{"compound": "Ca₂GeSe₄", "space_group": "#62", "method": "r²SCAN+rVV10", "B_0 [GPa]": 39}
{"compound": "Ca₁₅Ge₈SiO₃₂", "space_group": "#1", "method": "r²SCAN", "B_0 [GPa]": 86}
{"compound": "Ta₅C₄N", "space_group": "#194", "method": "r²SCAN", "B_0 [GPa]": 337}
{"compound": "ScH₂Br", "space_group": "#14", "method": "r²SCAN", "B_0 [GPa]": 16}
{"compound": "PaAuIn", "space_group": "F-43m", "method": "r²SCAN", "B_0 [GPa]": 97}
{"compound": "KBTeO₅", "space_group": "#33", "method": "r²SCAN", "B_0 [GPa]": 126}
{"compound": "Mn₂Ti₂F₁₅", "space_group": "#4", "method": "r²SCAN+U+rVV10", "B_0 [GPa]": 15}
{"compound": "Mo₂SbAs₃Te₄", "space_group": "#156", "method": "r²SCAN+rVV10", "B_0 [GPa]": 32}
{"compound": "Rh₂HfGa", "space_group": "#139", "method": "r²SCAN", "B_0 [GPa]": 206}
{"compound": "Bi₂Be₂SiO₇", "space_group": "#113", "method": "r²SCAN+rVV10", "B_0 [GPa]": 121}
{"compound": "Ti₉N₁₁", "space_group": "#123", "method": "r²SCAN", "B_0 [GPa]": 246}
{"compound": "Fe₄Ni₅", "space_group": "#12", "method": "r²SCAN", "B_0 [GPa]": 195}
{"compound": "Mn₃Pd₆Pb", "space_group": "#12", "method": "r²SCAN", "B_0 [GPa]": 139}
{"compound": "TiRh3In2", "space_group": "Cmmm", "method": "r²SCAN", "B_0 [GPa]": 180}
{"compound": "Sc₃Zr₆C₈", "space_group": "#1", "method": "r²SCAN", "B_0 [GPa]": 174}
{"compound": "CaNb₂O₄", "space_group": "#57", "method": "r²SCAN", "B_0 [GPa]": 160}
{"compound": "BaCuSi", "space_group": "#198", "method": "r²SCAN+rVV10", "B_0 [GPa]": 57}
{"compound": "Fe₃Pt₅Si", "space_group": "#123", "method": "r²SCAN", "B_0 [GPa]": 218}
{"compound": "Pb₂Hf₄O₁₁", "space_group": "#2", "method": "r²SCAN", "B_0 [GPa]": 110}
{"compound": "CuInSiS4", "space_group": "I-4", "method": "r²SCAN+rVV10", "B_0 [GPa]": 50}
{"compound": "BiCu₂O₄", "space_group": "#88", "method": "GGA-PBEsol", "B_0 [GPa]": 148}
{"compound": "eta-Hf₃N₂", "space_group": "#166", "method": "r²SCAN", "B_0 [GPa]": 223}
{"compound": "Nb₃O₄N₂", "space_group": "#86", "method": "r²SCAN", "B_0 [GPa]": 201}
{"compound": "BaGe₂O₅", "space_group": "#64", "method": "r²SCAN", "B_0 [GPa]": 113}
{"compound": "S4O11", "space_group": "P1", "method": "r²SCAN", "B_0 [GPa]": 9}
{"compound": "TlB4O6", "space_group": "R-3", "method": "r²SCAN", "B_0 [GPa]": 47}
{"compound": "KNaMgSnSe₄", "space_group": "#112", "method": "r²SCAN+rVV10", "B_0 [GPa]": 28}
{"compound": "OsSeS", "space_group": "P213", "method": "r²SCAN", "B_0 [GPa]": 188}
{"compound": "Sc₃TaO₇", "space_group": "#63", "method": "r²SCAN", "B_0 [GPa]": 187}
{"compound": "Cs₃KLi₂(PO₄)₂", "space_group": "#11", "method": "r²SCAN", "B_0 [GPa]": 36}
{"compound": "LiWIn26P26", "space_group": "Cm", "method": "r²SCAN", "B_0 [GPa]": 60}
{"compound": "ZnMo₂O₄", "space_group": "#3", "method": "r²SCAN+U", "B_0 [GPa]": 124}